Simulation summary

HSE06 predicts that a regular Si-Si bond with added S near the interface of Si4O5N2 on Si(001) (1.0 Å into the Si from interface 1) (remark: one site in one model; not checked against measurements) has a binding energy with respect to atomic S (positive = exothermic binding), q = 0 → 0 of 3.53 eV, a binding energy relative to an isolated S atom with the Fermi level at the Si valence band maximum (positive = bound) of 3.53 eV, a BE relative to gas-phase atomic S (EF = (EC + EV)/2 of Si, positive = favorable binding) of 3.53 eV and a binding energy referenced to a single S atom in vacuum (n-type limit with EF at the Si CBM, positive for exothermic binding) of 3.53 eV.
HSE06 gives a V_As–S complex near the interface of Al₂O₃ with As-terminated In₀.₅Ga₀.₅As(001) (1.1 Å beneath the top (001) surface of In₀.₅Ga₀.₅As, As-terminated, in contact with Al₂O₃, interface 1) (remark: one site in one model; not checked against measurements) a binding energy with respect to atomic S (positive = exothermic binding), q = +1 → +1 of 5.19 eV, an E_bind(S) (relative to the isolated atom, εF at the VBM of In₀.₅Ga₀.₅As, positive if exothermic) of 4.85 eV, an energy released on binding a free S atom with the Fermi level in the middle of the In₀.₅Ga₀.₅As band gap of 5.19 eV and a BE w.r.t. free S atom (positive = bound, EF at In₀.₅Ga₀.₅As CB edge) of 5.19 eV.
HISS gives V_O + S near the interface of a-SiO₂ on a-InGaZnO₄ (3.3 Å into the a-InGaZnO₄ from interface 1) (remark: one site in one model; includes a wider rearrangement of the stack; a lower structure may be missing; the passivant doesn't stay bonded at the defect; an unsure charge correction; not checked against measurements) an energy gain on capture of a free S atom (positive if bound), Fermi level at the a-InGaZnO₄ valence band maximum of 14.90 eV and a binding energy Eb referenced to an isolated S atom, positive for a bound state, for the Fermi level at the middle of the amorphous InGaZnO₄ band gap of 7.79 eV.
HSE06 predicts that a complex of added sulfur and a trivalent silicon center (back-bonded to three C) near the interface in SiO₂-covered polar-face 4H-SiC (0.8 Å deep in 4H-SiC, interface 1, Si-face (0001) 4H-SiC/SiO₂) (remark: one site in one model; the site was built around H, so may be tight; a lower structure may be missing; the passivant also bonds to other atoms; not checked against measurements) has a binding energy with respect to atomic S (positive = exothermic binding), q = -1 → -1 of 4.25 eV, an energy cost of removing the bound S as a free atom with EF at mid-gap of 4H-SiC of 2.61 eV and a S removal energy referenced to the free atom at EF = Ev + Eg of 4H-SiC (positive if bound) of 4.25 eV.
HSE06 gives an O vacancy with added S near the interface of Al2O3 on GaN(0001) (0.8 Å into the amorphous Al2O3 from interface 1, the Ga face, (0001), of GaN against Al2O3) (remark: one site in one model; a lower structure may be missing; includes a wider rearrangement of the stack; not checked against measurements) a binding energy with respect to atomic S (positive = exothermic binding), q = +2 → +2 of 1.82 eV and an E_bind(S) (relative to the isolated atom, εF at the VBM of GaN, positive if exothermic) of 1.82 eV.
r²SCAN gives a Si dangling bond (backed by three O) with added S near the interface of SiO2 on Si0.75Ge0.25(110) strained to Si (4.3 Å into the a-SiO₂ from interface 2) (remark: one site in one model; a lower electronic state wasn't relaxed; the site was built around H, so may be tight; a lower structure may be missing; not checked against measurements) a binding energy with respect to atomic S (positive = exothermic binding), q = -1 → -1 of 4.95 eV.
HSE06 predicts that an O vacancy plus S close to the interface between orthorhombic-phase Hf₀.₅Zr₀.₅O₂(100) and amorphous SiO₂ (in orthorhombic Hf₀.₅Zr₀.₅O₂, 0.7 Å from interface 1) (remark: one site in one model; a lower state of another sort isn't counted; not checked against measurements) has a binding energy with respect to atomic S (positive = exothermic binding), q = +2 → +2 of 0.82 eV and a binding energy (positive if bound) relative to a free S atom (Fermi level at mid-gap of orthorhombic Hf0.5Zr0.5O2) of 1.31 eV.